According to LDA, AlInGa3P5 [Cm, no. 8] (remark: doubtful: it includes the strain energy of another functional's geometry) has a mixing enthalpy with respect to Imm2 In2Ga3P5 and Imm2 Al2Ga3P5 of 1.207 meV/atom.
According to r2SCAN+D3(BJ), Al3InGa6P10 [P1, no. 1] (remark: doubtful: it includes the strain energy of another functional's geometry) has a mixing enthalpy with respect to Imm2 In2Ga3P5 and Imm2 Al2Ga3P5 of 0.284 meV/atom.